DFT results

formula  space group  case  method  remark  result
Ga3Al2P2Bi3  R3m  -  r²SCAN  -  density of states N(E) averaged over approximately E_F ± 0.2 eV 0.063 states/eV per atom
ZnN₂F₂  C2/m  at p = 1 GPa  DFT-LDA  -  volume per atom 12.3 Å³ per atom
TaWCr₂  Fm3̄m  -  HSEsol  -  calculated band gap 0.00 eV
K₂SiH₆  P3̄m1  -  PET-OMat-S+D3(BJ) (machine-learned potential)  -  E_form -0.25 eV per atom
Y₄Al₂O  I4/mmm  -  GGA-PBEsol  -  elastic stiffness constant C44 15.68 GPa; VRH Poisson's ratio 0.301; aggregate compressional wave velocity V_P 5.170 km s⁻¹; polycrystalline transverse sound velocity 2.757 km s⁻¹; Debye temperature (elastic) 321.2 K
Ga₅Sb₃Te₃  Pmm2  -  AM05  doubtful: it includes the strain energy of another functional's geometry  E_form -0.20 eV per atom
ordered Mg₀.₅Zn₀.₅SnAs₂  I4̄  -  PBEsol+D3(BJ)  -  E_form -0.14 eV per atom
Ba₅Ga  P4/mmm  -  MACE-MPA-0 (machine-learned potential)  -  volume per atom 52.9 Å³ per atom
InN  F-43m  -1.5% biaxial strain in the (110) plane  GFN1-xTB (tight binding)  -  minimum optical phonon frequency ω_min at the Γ point (imaginary modes negative) 430.1 cm-1
ordered Hf₀.₅Zr₁.₅TaN₃  P6̄m2  -  HSE  -  E_form -1.56 eV per atom
NiZrF₆  R3̄m  in the PdZrF₆ lattice  r²SCAN  doubtful: it relaxed to a cell whose proportions differ from the given one's by over 8%  minimum optical phonon frequency ω_min at the Γ point (imaginary modes negative) -87.78 cm-1
cubic perovskite CaFeO₃  -  in the SrFeO₃ lattice  HSE12  -  total magnetic moment per atom 0.80 Bohr magnetons per atom